DFT results

| formula | space group | system | theory | remark | result |
|---|---|---|---|---|---|
| Ti8C3N4 | C2/m | neutral V_Ti (next to 3 C and 2 N), simulation box of 30 atoms | r2SCAN meta-GGA | - | electronic density of states near the Fermi level (within about 0.4 eV) 0.304 states/eV per atom |
| Zn4Ag | I4/mmm | - | r2SCAN meta-GGA | doubtful | electronic density of states near the Fermi level (within about 0.4 eV) 0.247 states/eV per atom |
| TiFe2Ir | F-43m | neutral Ti vacancy, 32-atom cell | r2SCAN meta-GGA | doubtful | electronic density of states near the Fermi level (within about 0.4 eV) 0.478 states/eV per atom; spin polarization near the Fermi level -29.94 %; total spin moment m_s of the cell 42.22 μB; largest local spin magnetic moment μ_spin 3.087 μB |
| Cr3Si-type Nb3Si | - | Pt_Si, 1-in-8 replacement | DFT (PBEsol) | - | electronic density of states near the Fermi level (within about 0.4 eV) 0.976 states/eV per atom |
| ZnAu9Mg2 | P4/mmm | Hg_Au (site 1 of 4), 1-in-18 replacement | WC | doubtful | electronic density of states near the Fermi level (within about 0.4 eV) 0.294 states/eV per atom |
| VHf6C7 | C2/m | - | HSE06 hybrid DFT | - | electronic density of states near the Fermi level (within about 0.4 eV) 0.168 states/eV per atom |
| ZrY5N6 | C2/m | O_N (site 1 of 2), 1-in-18 replacement | r²SCAN+D3(BJ) | - | electronic density of states near the Fermi level (within about 0.4 eV) 0.152 states/eV per atom |
| Ir4Mg8Sr | I4/mmm | neutral V_Ir, simulation box of 52 atoms | LAK | doubtful: the cell's symmetry or starting geometry may have kept it from a lower structure | electronic density of states near the Fermi level (within about 0.4 eV) 0.616 states/eV per atom |
| MoZr2HfC4 | R3m | neutral Hf_Zr (site 1 of 2), simulation box of 32 atoms | r²SCAN-L | - | electronic density of states near the Fermi level (within about 0.4 eV) 0.250 states/eV per atom |
| TaNb2Mn3 | P4/mmm | neutral Nb-on-Ta antisite, 24-atom cell | HSE12s | - | electronic density of states near the Fermi level (within about 0.4 eV) 0.263 states/eV per atom |
| SnNi7 | Fm-3m | Co_Ni (next to 12 Ni), 1-in-28 replacement | DFT-LDA | - | electronic density of states near the Fermi level (within about 0.4 eV) 1.405 states/eV per atom; spin polarization near the Fermi level -29.34 %; total spin moment m_s of the cell 9.553 μB; largest local spin magnetic moment μ_spin 1.735 μB |
| Sc5Se4 | I4/m | neutral V_Sc (5-fold site), simulation box of 27 atoms | HSE06 hybrid DFT | - | electronic density of states near the Fermi level (within about 0.4 eV) 0.623 states/eV per atom |
| NiZrHf2 | P4/mmm | Co_Ni, 1-in-8 replacement | DFT (PBEsol) | - | electronic density of states near the Fermi level (within about 0.4 eV) 0.910 states/eV per atom |
| NiPt3 | P-6m2 | neutral V_Ni, simulation box of 36 atoms | r²SCAN+rVV10 | doubtful: the run may have ended in a false, metastable or unconverged electronic or spin state | electronic density of states near the Fermi level (within about 0.4 eV) 1.109 states/eV per atom; spin polarization near the Fermi level -36.56 %; total spin moment m_s of the cell 15.96 μB; largest local spin magnetic moment μ_spin 1.140 μB |
| Ni7Fe5 | Cmmm | - | r2SCAN meta-GGA | - | electronic density of states near the Fermi level (within about 0.4 eV) 0.825 states/eV per atom; spin polarization near the Fermi level -65.28 %; largest local spin magnetic moment μ_spin 3.054 μB |
| PrKS2 | R-3m | - | r2SCAN meta-GGA | - | electronic density of states near the Fermi level (within about 0.4 eV) 0.659 states/eV per atom; spin polarization near the Fermi level 100 %; largest local spin magnetic moment μ_spin 1.902 μB |
| Ba2Au7Bi | P-4m2 | Sb substituting for Bi, 1 in 4 | r2SCAN meta-GGA | - | electronic density of states near the Fermi level (within about 0.4 eV) 0.306 states/eV per atom |
| yttrium nickel borocarbide | I4/mmm | neutral V_C, simulation box of 30 atoms | r2SCAN meta-GGA | - | electronic density of states near the Fermi level (within about 0.4 eV) 0.409 states/eV per atom |
| Al2CuSr | R-3m | - | PBEsol+SOC | - | electronic density of states near the Fermi level (within about 0.4 eV) 0.585 states/eV per atom |
| Rh3Ru2OsBa3P6 | F222 | - | BEEF-vdW | - | electronic density of states near the Fermi level (within about 0.4 eV) 0.395 states/eV per atom |
| IrY4Te3 | Cmmm | neutral Y_Te (site 1 of 2), simulation box of 32 atoms | optB88-vdW | - | electronic density of states near the Fermi level (within about 0.4 eV) 0.686 states/eV per atom |
| Ta2Ti3C5 | R-3m | - | r²SCAN+SOC | - | electronic density of states near the Fermi level (within about 0.4 eV) 0.251 states/eV per atom |
| Sr3HfNb2O9 | P4/mmm | neutral Sr vacancy (site 2 of 2), 30-atom cell | r²SCAN+SOC | - | electronic density of states near the Fermi level (within about 0.4 eV) 0.172 states/eV per atom |
| NiIrCa | C2/m | - | r²SCAN+rVV10 | - | electronic density of states near the Fermi level (within about 0.4 eV) 0.677 states/eV per atom |